We ran PBEsol on Al2CuAg (I-4m2, tetragonal) and found that its bulk modulus B0 is 112 GPa.

When Li2H4O2BrI (Pmm2) (+1% uniaxial strain along [001]) is calculated with PBEsol (remark: without LO-TO splitting), the ω_max(Γ) is 3370 1/cm.

We ran r²SCAN on SrBaGe4P4 (P2/m, monoclinic) (remark: doubtful: it includes the strain energy of another functional's geometry) and found that its formation energy referenced to the R-3m phases of SrGe2P2 and BaGe2P2 is 3.037 meV per atom.

When CoRhFeSi (F-43m, cubic) is calculated with PBEsol (remark: doubtful: the cell is unstable against strain in DFT), the C11 is 195.7 GPa, the C12 is 244.3 GPa and the C44 is 86.95 GPa.

We ran LDA on Li2Hg2PSb (R3m) (on the lattice of Li2Cd2PSb) and found that its electronic DOS in a window of about ±0.2 eV centered on the Fermi energy is 0.086 states/eV per atom.

We ran SOGGA11-X on HgMgBe2Se4 (I-4, tetragonal) and found that its computed band gap Eg is 4.35 eV.

We ran PBEsol on Pd5ScS (P4/mmm, tetragonal) and found that its G_VRH is 56.17 GPa, its E_Hill is 151.5 GPa, its C11 is 222.7 GPa, its C12 is 151.2 GPa, its C13 is 129.0 GPa and its C33 is 238.4 GPa.

We ran Stillinger-Weber (force field) on Zn3CdS4 (R3m, rhombohedral) (under 0.5 GPa pressure) and found that its lowest zone-centre optic mode frequency (negative when imaginary) is 60.75 1/cm.

When WZrSi (P-62m, hexagonal) is calculated with HSE06, the electronic DOS in a window of about ±0.2 eV centered on the Fermi energy is 0.758 states/eV per atom.

When ZrSiC2 (Pmn21, orthorhombic) is calculated with PBEsol, the cell volume per atom is 11.5 Å^3/atom.

We ran HSE06 on AlAg3B8 (P6/mmm, hexagonal) (lattice parameters set to Mg3AlB8 values) and found that its computed band gap Eg is 0.00 eV.

When IrSr2H5 (I4mm, tetragonal) (uniaxially strained by +2.4% along [001]) is calculated with LDA, the cell volume per atom is 13.2 Å^3/atom.

In experiments on unstrained CaS (Fm-3m), the smallest direct gap is 5.3 eV. When CaS (P63/mmc) (+1% uniaxial strain along [11-20]) is calculated with rSCAN, the computed minimum direct band gap is 3.311 eV.

We ran r²SCAN on Cu4Ti3 (I4/mmm, tetragonal) ((001) biaxial strain, ε = +2%) and found that its strain along the (001) plane normal is -1.790 %.

We ran mBEEF on SnCd2SiP4 (I-4, tetragonal) and found that its cell volume per atom is 23.4 Å^3/atom.

We ran PBEsol on Ga4Co3Mn (P4/mmm, tetragonal) and found that its bulk modulus B0 is 179 GPa.

We ran PBEsol on Cd3Mg2Se3Te2 (R3m, rhombohedral) (uniaxially strained by -2.4% along [0001]) (remark: without LO-TO splitting) and found that its ω_max(Γ) is 312 1/cm.

In experiments on ZrC (fcc, Fm-3m), the density is 6.7 g/cm³. We ran r²SCAN on ZrC (zirconium carbide) (P6/mmm, hexagonal) and found that its density is 6.258 g/cm3, its average nearest-neighbor distance is 2.349 angstrom, its cell parameter a is 5.246 angstrom, its lattice parameter c is 3.447 angstrom and its mean C-site bond distance (CN = 5) is 2.360 angstrom.

We ran PBEsol on TiTaMg2 (P4/mmm) and found that its lowest zone-centre optic mode frequency (negative when imaginary) is 103.1 1/cm.

When half-Heusler GaPtTa is calculated with r²SCAN, the Poisson's ratio νH in the Hill approximation is 0.323, the longitudinal wave velocity of the polycrystalline aggregate is 4.688 km/s, the transverse sound velocity vt of the polycrystalline aggregate is 2.397 km/s and the Debye temperature from elastic wave velocities is 304.0 K.

When CsCl-type AlMo is calculated with PBEsol (remark: without LO-TO splitting), the ω_max(Γ) is 325 1/cm.

When Y2H2SeS3 (Pm, monoclinic) is calculated with rVV10 (remark: without LO-TO splitting), the ω_max(Γ) is 2534 1/cm.

When MoZr3Si2 (Cmmm, orthorhombic) is calculated with PET-OMAD-S (machine-learned potential), the G_VRH is 46.42 GPa, the E_Hill is 125.2 GPa, the Poisson's ratio νH in the Hill approximation is 0.349, the longitudinal wave velocity of the polycrystalline aggregate is 5.457 km/s, the transverse sound velocity vt of the polycrystalline aggregate is 2.629 km/s and the Debye temperature from elastic wave velocities is 338.6 K.

When Cd2HgS3 (P-4m2) is calculated with PET-OMat-S (machine-learned potential), the average κL at 300 K is 2.187 W/mK, the κL (⊥ c, 300 K) is 2.561 W/mK, the lattice thermal conductivity κL along c at 300 K is 1.440 W/mK and the average lattice thermal conductivity of the isotopically pure crystal at 300 K is 2.222 W/mK.

When CaRaBaTeO6 (F-43m, cubic) is calculated with PBEsol+D3(BJ), the computed minimum direct band gap is 3.436 eV.

We ran PBEsol on NaIO3 (sodium iodate) (R3m, rhombohedral) (remark: without LO-TO splitting) and found that its ω_max(Γ) is 705 1/cm.

When Al2AgLiSe3Te (P1, triclinic) is calculated with PET-OMAD-S (machine-learned potential), the G_VRH is 16.70 GPa, the E_Hill is 44.42 GPa, the highest phonon frequency at q = 0 for the cell used in the calculation is 357.6 1/cm, the formation energy referenced to the C2 phases of Li2Al2Se3Te and Ag2Al2Se3Te is -3.430 meV per atom, the Poisson's ratio νH in the Hill approximation is 0.330 and the longitudinal wave velocity of the polycrystalline aggregate is 3.844 km/s.

We ran PBEsol on Ca3AsBr3 (Pm-3m) (remark: without LO-TO splitting) and found that its ω_max(Γ) is 199 1/cm.

When ZnInMgSr (R3m, rhombohedral) (lattice parameters set to SrMgAgZn values) is calculated with BEEF-vdW, the electronic DOS in a window of about ±0.2 eV centered on the Fermi energy is 0.636 states/eV per atom and the mean carrier speed at the Fermi energy is 5.071 10⁵ m/s.

We ran SCAN+rVV10 on WMo2Se2Te4 (P3m1) (+1% biaxial strain in the (0001) plane) and found that its computed band gap Eg is 0.52 eV.

When La2Lu2S4TeSe (C2) is calculated with HSE06, the highest phonon frequency at q = 0 for the cell used in the calculation is 323.1 1/cm.

We ran r²SCAN on GaB2P3 (P3m1) (at 16 GPa) and found that its cell volume per atom is 12.9 Å^3/atom.